Simulation summary

| Formula | Symmetry | Case | Method | Phonon frequency at 50% of cumulative κ_lat (grain size 100 nm) [1/cm] | Phonon frequency at 90% of cumulative κ_lat (grain size 100 nm) [1/cm] |
|---|---|---|---|---|---|
| Cs2GeCl6 | Fm-3m | at 300 K | r2SCAN+rVV10 | 37 | 78 |
| La2OS2 | Cmc21 | at 300 K | r2SCAN | 56 | 181 |
| KScTeSe | R3m | at 600 K | r2SCAN+rVV10 | 69 | 147 |
| YBiO4 | P2/c | at 600 K | r2SCAN | 82 | 392 |
| Sr2GeAsN | P21/m | at 600 K | r2SCAN | 55 | 147 |
| GaCrWO6 | P42nm | at 300 K | r2SCAN+U | 101 | 259 |
| SrIn2Se4 | Cccm | at 600 K | r2SCAN+rVV10 | 37 | 100 |
| Ba2AgF8 | Immm | at 300 K | r2SCAN | 56 | 209 |
| VS3 | P21/m | at 300 K | r2SCAN+rVV10 | 95 | 178 |
| VO2 | C2/c | at 300 K | r2SCAN+U | 117 | 286 |
| Ag2ZnSnTeS3 | Cm | at 300 K | r2SCAN+rVV10 | 53 | 139 |
| SiPN3 | P21 | at 600 K | r2SCAN | 182 | 406 |
| MnFe(PO4)2 | Pmn21 | at 300 K | r2SCAN+U | 83 | 204 |
| AcTiAsO2 | Cmcm | at 600 K | r2SCAN | 81 | 347 |
| Cu2Ga2Se3S | C2 | at 300 K | r2SCAN | 50 | 96 |
| HfNiGe | F-43m | at 300 K | r2SCAN | 83 | 144 |
| MgVF4 | Cmmm | at 300 K | r2SCAN+U | 140 | 284 |
| Ni19Ge12 | C2 | at 300 K | r2SCAN | 54 | 175 |
| SrBiO2Cl | Cmcm | at 600 K | r2SCAN | 63 | 410 |
| paraelectric SbSI | - | at 300 K | r2SCAN+rVV10 | 42 | 102 |
| Zn2GeO4 | R-3 | at 600 K | r2SCAN | 53 | 132 |
| Cu2SiS3 | Fdd2 | at 300 K | r2SCAN | 47 | 67 |
| ordered MgTe0.5Se0.5 | I-42d | at 300 K | r2SCAN+rVV10 | 53 | 101 |
| SrSiN2 | P21/c | at 300 K | r2SCAN | 124 | 530 |